compound  space group  functional  calculated lowest direct band-gap energy E_dir [eV]  hole eff. mass (directional harmonic avg.) [mₑ]
rhombohedral ordered Cd0.2Hg0.2Zn0.6S  R3m  HSE06  1.859  0.501